DFT (PBEsol) run on Ru_Co substitutional defect at the Σ11 (113) symmetric [1-10]-tilt grain boundary in fluorite CoSi2, Γ = 1/0.94 atoms/nm² (remark: not checked against measurements) finished: segregation energy at the most stable site, relative to a substitutional site in bulk CoSi2 (negative = favorable segregation) = -1.36 eV